Mg3Sc4Rh (P4/mmm) | r2SCAN | spin polarization near EF: 5.86 %
TaMoW₃ (I4mm, #107) | PBEsol | cell volume per atom: 16.0 Å3/atom
Hf₂ZrLiN (P4/mmm, #123) | HSE06 | calculated E_gap: 0.00 eV
Pb₃SeTe₂ (Immm, #71) | LDA | ΔEf: -0.42 eV per atom